Simulation summary

[PBEsol ΔSCF on HSE06 geometries] Si3N4 on the polar faces of GaN, Ga atom (bonded to 3 N at 1.92 to 1.98 Å; 1.8 Å from the defect's centre; 0.8 Å into the GaN from the interface at the Ga face (0001) of GaN) at an N vacancy (charge 0; spin moment 1 μB; 1.4 Å into the GaN from the interface at the Ga face (0001) of GaN) in a stack (remark: atoms' shifts narrowly missed their lab check; one small model of the interface): initial-state term of ΔEB(Ga 2p) relative to the same atom in the defect-free model = 0.49 eV